{"compound": "c-indium oxide", "system": "Ag on the In site, charge +1, spin 1/2, on the In site with 6 O at a mean 2.18 Å, about Ci symmetry, nucleus: In with 6 O at 2.11 to 2.22 Å, 3.84 Å from the atom with the most spin, mean of 2 alike", "method": "HSE", "remark": "the isotropic part lacks core polarization", "isotropic ¹¹⁵In hyperfine coupling a [MHz]": -8.12, "axial ¹¹⁵In hyperfine coupling b (A∥ = a + 2b) [MHz]": 0.66}